Computed values

Crystal, Case, Method, Remark, Result
amorphous Ga2O3, "O atom (bonded to 3 Ga; 3.11 Å from the defect) at an O vacancy (charge +2; the missing O was bonded to 3 Ga; nearest metals Ga at 2.1 Å, Ga at 2.4 Å, Ga at 3.0 Å, Ga at 3.2 Å and Ga at 3.5 Å)", LAK on r²SCAN geometries, such values missed their lab check; a learned potential made the glass; the structure isn't a minimum in HSE06; includes a lasting rearrangement of the glass, quadrupole coupling C_Q of ¹⁷O 5.56 MHz
amorphous InGaZnO4, "O atom (bonded to 1 Ga and 3 Zn; 2.64 Å from the defect) at interstitial H (charge -1; as H on metal; nearest metals Zn at 1.7 Å, Zn at 1.7 Å, Ga at 2.2 Å, In at 2.8 Å and In at 3.0 Å)", r2SCAN meta-GGA, such values missed their lab check; a learned potential made the glass; usually not the lowest form at this charge, quadrupole coupling C_Q of ¹⁷O 2.31 MHz; field-gradient asymmetry η 0.87
amorphous InGaZnO_x (In/Ga/Zn molar ratio 1/3/2), "O atom (bonded to 2 Ga and 1 Zn at 1.87 to 1.94 Å), defect-free quenched configuration #2", r2SCAN meta-GGA, such values missed their lab check; a learned potential made the glass, quadrupole coupling C_Q of ¹⁷O 5.36 MHz; field-gradient asymmetry η 0.56
amorphous In2O3, "O atom (bonded to 4 In; 2.75 Å from the defect) at an O vacancy (charge +2; the missing O was bonded to 4 In; nearest metals In at 2.5 Å, In at 2.6 Å, In at 2.6 Å, In at 2.8 Å and In at 3.3 Å)", HSE06 on r²SCAN geometries, such values missed their lab check; a learned potential made the glass, quadrupole coupling C_Q of ¹⁷O 3.68 MHz
amorphous InGaZnO_x (In/Ga/Zn molar ratio 2/1/1), "O atom (of a hydroxyl; neighbours Zn at 2.11 Å (which has 4 O), In at 2.22 Å (4 O), In at 2.26 Å (7 O); H at 0.967 Å; 0.97 Å from the defect) at interstitial H (charge -1; as a hydroxyl; nearest metals Ga at 2.4 Å, In at 2.5 Å, In at 2.6 Å, Zn at 2.7 Å and In at 3.0 Å)", HSE06 on r²SCAN geometries, "such values missed their lab check; a learned potential made the glass; it may ionize in a larger cell; metals trap two of the electrons, and in HSE06 such forms are almost never as stable as charge +1", quadrupole coupling C_Q of ¹⁷O -5.60 MHz; field-gradient asymmetry η 0.65
amorphous InGaZnO_x (In/Ga/Zn molar ratio 3/1/2), "O atom (bonded to 2 In, 1 Ga and 1 Zn; 3.09 Å from the defect) at interstitial H (charge -1; as H on metal; nearest metals In at 1.7 Å, Zn at 2.4 Å, Zn at 2.4 Å, Zn at 2.5 Å and In at 2.8 Å)", LAK on r²SCAN geometries, such values missed their lab check; a learned potential made the glass; usually not the lowest form at this charge, quadrupole coupling C_Q of ¹⁷O -2.33 MHz
amorphous InGaZnO_x (In/Ga/Zn molar ratio 1/1/2), "O atom (bonded to 1 Ga and 3 Zn at 1.87 to 2.09 Å), defect-free quenched configuration #5", r2SCAN meta-GGA, such values missed their lab check; a learned potential made the glass, quadrupole coupling C_Q of ¹⁷O 2.57 MHz; field-gradient asymmetry η 0.33
amorphous In-Ga-Zn oxide (In:Ga:Zn = 10:1:1), "O atom (of a hydroxyl; neighbours In at 2.11 Å (which has 6 O), In at 2.13 Å (6 O); H at 0.973 Å; 0.97 Å from the defect) at interstitial H (charge +1; as a hydroxyl; nearest metals In at 2.6 Å, In at 2.6 Å, Ga at 2.7 Å, In at 3.1 Å and Zn at 3.2 Å)", r2SCAN meta-GGA, such values missed their lab check; a learned potential made the glass, quadrupole coupling C_Q of ¹⁷O -6.72 MHz; field-gradient asymmetry η 0.60
amorphous InGaZnO_x (In/Ga/Zn molar ratio 3/1/1), "O atom (bonded to 3 In and 1 Zn; 2.92 Å from the defect) at an O vacancy holding one H (charge +1; as H on metal; the missing O was bonded to 2 In and 1 Zn; nearest metals In at 1.8 Å, Zn at 1.9 Å, In at 2.1 Å, In at 3.3 Å and Zn at 3.4 Å)", HSE06 on r²SCAN geometries, such values missed their lab check; a learned potential made the glass; includes a lasting rearrangement of the glass, quadrupole coupling C_Q of ¹⁷O -2.38 MHz
amorphous In-Ga-Zn oxide (In:Ga:Zn = 1:2:1), "O atom (neighbours Ga at 1.84 Å (which has 5 O), Ga at 1.89 Å (5 O), In at 2.13 Å (6 O); 2.68 Å from the defect) at an O vacancy holding two H (charge 0; as two H on metals; the missing O was bonded to 1 Ga and 3 Zn; nearest metals Zn at 1.7 Å, Zn at 1.9 Å, Zn at 1.9 Å, Ga at 2.4 Å and In at 3.5 Å)", r2SCAN meta-GGA, such values missed their lab check; a learned potential made the glass; includes a lasting rearrangement of the glass, quadrupole coupling C_Q of ¹⁷O 3.81 MHz; field-gradient asymmetry η 0.82
amorphous In-Zn oxide (In:Zn = 1:3), "O atom (bonded to 3 In; to 4 In without the defect; 2.76 Å from the defect) at an O vacancy holding two H (charge +2; as one H on metal and a hydroxyl; the missing O was bonded to 2 In and 2 Zn; nearest metals Zn at 1.8 Å, Zn at 2.3 Å, In at 2.5 Å, In at 2.6 Å and Zn at 2.8 Å)", HSE06 on r²SCAN geometries, such values missed their lab check; a learned potential made the glass, quadrupole coupling C_Q of ¹⁷O 4.52 MHz
amorphous InGaZnO_x (In/Ga/Zn molar ratio 3/2/1), "O atom (neighbours Ga at 1.80 Å (which has 4 O), Zn at 1.95 Å (5 O), Ga at 2.10 Å (6 O); 2.88 Å from the defect) at interstitial H (charge -1; as H on metal; nearest metals In at 1.9 Å, In at 2.0 Å, Ga at 2.8 Å, Ga at 3.0 Å and In at 3.5 Å)", HSE06 on r²SCAN geometries, such values missed their lab check; a learned potential made the glass; the structure isn't a minimum in HSE06; usually not the lowest form at this charge, quadrupole coupling C_Q of ¹⁷O -3.75 MHz; field-gradient asymmetry η 0.71
amorphous InGaZnO_x (In/Ga/Zn molar ratio 1/4/1), "O atom (bonded to 2 In and 2 Ga at 2.00 to 2.21 Å), defect-free quenched configuration #1", LAK on r²SCAN geometries, "such values missed their lab check; a learned potential made the glass; the sign means little, as η is near 1", quadrupole coupling C_Q of ¹⁷O -1.35 MHz
amorphous InGaZnO_x (In/Ga/Zn molar ratio 5/1/3), "O atom (bonded to 2 In, 1 Ga and 1 Zn; 2.85 Å from the defect) at an O vacancy (charge +2; the missing O was bonded to 1 In, 1 Ga and 2 Zn; nearest metals Zn at 2.0 Å, Zn at 2.3 Å, In at 2.6 Å, Ga at 2.9 Å and Ga at 3.2 Å)", HSE06 on r²SCAN geometries, "such values missed their lab check; a learned potential made the glass; includes a lasting rearrangement of the glass; the sign means little, as η is near 1", quadrupole coupling C_Q of ¹⁷O -2.47 MHz
amorphous In-Ga-Zn oxide (In:Ga:Zn = 5:1:6), "O atom (bonded to 2 In and 1 Zn; 3.53 Å from the defect) at an O vacancy (charge 0; the missing O was bonded to 2 In and 2 Zn; nearest metals In at 1.6 Å, Zn at 1.8 Å, Zn at 2.1 Å, In at 2.3 Å and Ga at 3.7 Å)", LAK on r²SCAN geometries, such values missed their lab check; a learned potential made the glass, quadrupole coupling C_Q of ¹⁷O 4.37 MHz
non-crystalline In-Ga oxide of metal composition In:Ga = 1:2, "O atom (bonded to 1 In and 2 Ga at 1.84 to 2.04 Å), defect-free quenched configuration #1", r²SCAN with semicore states, such values missed their lab check; a learned potential made the glass, quadrupole coupling C_Q of ¹⁷O 4.65 MHz
amorphous InGaZnO_x (In/Ga/Zn molar ratio 1/1/4), "O atom (bonded to 1 In and 3 Zn at 1.94 to 2.13 Å), defect-free quenched configuration #2", r2SCAN meta-GGA, such values missed their lab check; a learned potential made the glass, quadrupole coupling C_Q of ¹⁷O -2.56 MHz; field-gradient asymmetry η 0.77
amorphous InGaZnO_x (In/Ga/Zn molar ratio 2/1/3), "O atom (bonded to 1 In, 1 Ga and 2 Zn at 1.86 to 2.20 Å) (the lower in coupling of 2 such), defect-free quenched configuration #2", r²SCAN with semicore states, such values missed their lab check; a learned potential made the glass, quadrupole coupling C_Q of ¹⁷O -2.58 MHz
amorphous In-Ga-Zn oxide (In:Ga:Zn = 2:1:2), "O atom (bonded to 1 In and 3 Zn; 3.04 Å from the defect) at interstitial H (charge -1; as H on metal; nearest metals In at 1.9 Å, In at 2.0 Å, Zn at 3.1 Å, Zn at 3.2 Å and In at 3.3 Å)", r2SCAN meta-GGA, such values missed their lab check; a learned potential made the glass; the structure isn't a minimum in HSE06; usually not the lowest form at this charge, quadrupole coupling C_Q of ¹⁷O 1.03 MHz; field-gradient asymmetry η 0.46
amorphous In-Ga-Zn oxide (In:Ga:Zn = 1:3:6), "O atom (bonded to 1 Ga and 2 Zn at 1.80 to 1.99 Å), defect-free, quenched sample 2", r2SCAN meta-GGA, such values missed their lab check; a learned potential made the glass, quadrupole coupling C_Q of ¹⁷O 5.57 MHz; field-gradient asymmetry η 0.30
amorphous InGaZnO_x (In/Ga/Zn molar ratio 4/2/3), "O atom (bonded to 1 In, 1 Ga and 1 Zn; 3.92 Å from the defect) at interstitial H (charge -1; as a hydroxyl; nearest metals Zn at 2.3 Å, Zn at 2.3 Å, Zn at 2.5 Å, In at 2.7 Å and In at 3.1 Å)", r2SCAN meta-GGA, "such values missed their lab check; a learned potential made the glass; it may ionize in a larger cell; metals trap two of the electrons, and in HSE06 such forms are almost never as stable as charge +1", quadrupole coupling C_Q of ¹⁷O 4.28 MHz; field-gradient asymmetry η 0.32
non-crystalline In-Zn oxide of metal composition In:Zn = 1:1, "O atom (bonded to 2 In and 2 Zn; 2.76 Å from the defect) at an O vacancy (charge +2; the missing O was bonded to 3 In and 1 Zn; nearest metals In at 2.1 Å, Zn at 2.5 Å, In at 2.6 Å, In at 2.6 Å and In at 3.5 Å)", LAK on r²SCAN geometries, such values missed their lab check; a learned potential made the glass; includes a lasting rearrangement of the glass, quadrupole coupling C_Q of ¹⁷O 2.53 MHz
non-crystalline In-Ga oxide of metal composition In:Ga = 1:1, "O atom (bonded to 3 In and 1 Ga; 3.32 Å from the defect) at an O vacancy (charge 0; the missing O was bonded to 1 In and 2 Ga; nearest metals Ga at 1.7 Å, Ga at 1.7 Å, In at 2.5 Å, In at 2.9 Å and Ga at 3.2 Å)", LAK on r²SCAN geometries, such values missed their lab check; a learned potential made the glass, quadrupole coupling C_Q of ¹⁷O -2.66 MHz
amorphous In-Zn oxide (In:Zn = 1:5), "O atom (bonded to 1 In and 3 Zn; 3.87 Å from the defect) at an O vacancy (charge +2; the missing O was bonded to 4 Zn; nearest metals Zn at 1.9 Å, Zn at 2.3 Å, Zn at 2.3 Å, Zn at 2.6 Å and Zn at 3.1 Å)", HSE06 on r²SCAN geometries, such values missed their lab check; a learned potential made the glass, quadrupole coupling C_Q of ¹⁷O 1.97 MHz